Within r2SCAN meta-GGA, neutral B at an interstitial site ($\mathrm{B_{i}}$) in CaPtGa intermetallic (P$\bar{6}$m2) (36 atoms per supercell) is found to have a largest host-atom relaxation distance of 0.513 Å.

Neutral O at an interstitial site ($\mathrm{O_{i}}$) in Zr$_{2}$ZnGa$_{3}$ intermetallic (R$\bar{3}$m) (24 atoms per supercell) was studied in r2SCAN meta-GGA, where its largest host-atom relaxation distance equals 0.358 Å.

Within r2SCAN meta-GGA, neutral N at an interstitial site ($\mathrm{N_{i}}$) in Ti$_{3}$In intermetallic (Fm$\bar{3}$m) (32 atoms per supercell) is found to have a largest host-atom relaxation distance of 0.457 Å.

Neutral H at an interstitial site ($\mathrm{H_{i}}$) in BaCuGa$_{3}$ intermetallic (I4mm) (25 atoms per supercell) was studied in r2SCAN meta-GGA, where its largest host-atom relaxation distance equals 0.551 Å.

Within r2SCAN meta-GGA, a neutral In interstitial in Ag12CuIn3 (P4/mmm) (32-atom cell) is found to have a largest host-atom relaxation distance of 1.275 Å.

Within r2SCAN meta-GGA, a neutral N monovacancy ($\mathrm{V_{N}}$) in Ga$_{4}$InNAs$_{4}$ (R3m) (40 atoms per supercell) is found to have a largest host-atom relaxation distance of 0.403 Å.

Within r2SCAN meta-GGA, neutral H at an interstitial site ($\mathrm{H_{i}}$) in strontium bismuth bromide Sr$_{4}$BiBr$_{5}$ (C2/m) (30 atoms per supercell) is found to have a largest host-atom relaxation distance of 1.360 Å.

Within r2SCAN+D3(BJ), neutral interstitial Sn ($\mathrm{Sn_{i}}$) in Sn$_{3}$Ge$_{2}$Se$_{10}$ (P$\bar{1}$) (30 atoms per supercell) is found to have a largest host-atom relaxation distance of 0.377 Å.

Neutral interstitial Sr ($\mathrm{Sr_{i}}$) in strontium gallium oxide SrGa$_{4}$O$_{7}$ (Pmn2$_{1}$) (48 atoms per supercell) was studied in r2SCAN meta-GGA, where its largest host-atom relaxation distance equals 1.840 Å.

Within r2SCAN meta-GGA, neutral C at an interstitial site ($\mathrm{C_{i}}$) in Ca$_{2}$Zn$_{3}$Ga$_{4}$Sn intermetallic (P$\bar{4}$m2) (30 atoms per supercell) is found to have a largest host-atom relaxation distance of 0.314 Å.

Neutral interstitial S ($\mathrm{S_{i}}$) in manganese tin indium sulfide MnSnIn$_{4}$S$_{8}$ (R3m) (28 atoms per supercell) was studied in GGA-PBEsol (remark: not the ground state), where its largest host-atom relaxation distance equals 1.591 Å.

Neutral interstitial Ge ($\mathrm{Ge_{i}}$) in SnGeSi$_{4}$N$_{8}$ (I$\bar{4}$) (28 atoms per supercell) was studied in HSE06 hybrid DFT, where its largest host-atom relaxation distance equals 1.240 Å.

Within r2SCAN meta-GGA, a neutral oxygen interstitial in orthorhombic Ga2MnWO8 (Cmmm, orthorhombic) (periodic cell with 24 atoms) is found to have a largest host-atom relaxation distance of 0.784 Å.

Neutral N at an interstitial site ($\mathrm{N_{i}}$) in TiAl$_{7}$ intermetallic (P2/m) (32 atoms per supercell) was studied in r2SCAN meta-GGA, where its largest host-atom relaxation distance equals 0.084 Å.

A neutral Ni monovacancy ($\mathrm{V_{Ni}}$) in Co$_{5}$Ni$_{2}$Al$_{7}$ intermetallic (P$\bar{1}$) (28 atoms per supercell) was studied in r2SCAN meta-GGA (remark: doubtful), where its largest host-atom relaxation distance equals 0.095 Å.

Neutral interstitial P ($\mathrm{P_{i}}$) in yttrium zirconium phosphide Y$_{2}$ZrP$_{3}$ (I4/mmm) (30 atoms per supercell) was studied in r2SCAN meta-GGA, where its largest host-atom relaxation distance equals 1.014 Å.

Within GGA-PBEsol, neutral interstitial Cr ($\mathrm{Cr_{i}}$) in thallium chromium osmium oxide TlCrOsO$_{6}$ (P312) (27 atoms per supercell) is found to have a largest host-atom relaxation distance of 0.276 Å.

Within r2SCAN+D3(BJ), neutral H at an interstitial site ($\mathrm{H_{i}}$) in vanadium molybdenum niobium sulfide VMo$_{2}$NbS$_{8}$ (Cm) (24 atoms per supercell) is found to have a largest host-atom relaxation distance of 0.042 Å.

Within HSE06 hybrid DFT, neutral O at an interstitial site ($\mathrm{O_{i}}$) in AlGa$_{5}$N$_{3}$Sb$_{3}$ (Cm) (36 atoms per supercell) is found to have a largest host-atom relaxation distance of 0.469 Å.

Within rVV10, neutral interstitial S ($\mathrm{S_{i}}$) in vanadium molybdenum tantalum sulfide VMo$_{2}$TaS$_{8}$ (P$\bar{6}$m2) (36 atoms per supercell) (remark: doubtful: the cells may differ in a second way, such as a distortion that only some of them made, so their differences needn't come from the stated change) is found to have a largest host-atom relaxation distance of 2.160 Å.

Neutral interstitial B ($\mathrm{B_{i}}$) in ZnSrB$_{2}$O$_{5}$ (C2) (27 atoms per supercell) was studied in r2SCAN meta-GGA, where its largest host-atom relaxation distance equals 0.659 Å.

Within r2SCAN meta-GGA, neutral Xe at an interstitial site ($\mathrm{Xe_{i}}$) in strontium yttrium sulfide Sr$_{2}$YS$_{3}$ (P$\bar{3}$m1) (24 atoms per supercell) is found to have a largest host-atom relaxation distance of 2.216 Å.

A neutral Cd interstitial in Cd2OS (P3m1) (36-atom cell) was studied in r2SCAN meta-GGA, where its largest host-atom relaxation distance equals 0.382 Å.

Neutral H at an interstitial site ($\mathrm{H_{i}}$) in CuAgRb$_{2}$Br$_{4}$Cl$_{2}$ (I4/mmm) (40 atoms per supercell) was studied in r2SCAN meta-GGA, where its largest host-atom relaxation distance equals 0.953 Å.